[HSE] alpha-quartz GeO2 (P3121), (0001) surface, 9.5 Å film: conduction band minimum below the vacuum level = 4.33 eV
[HSE] Ge₂Sb₂Te₅(010) slab (Cm, No. 8), 9.0 Å slab: conduction band minimum below the vacuum level = 4.66 eV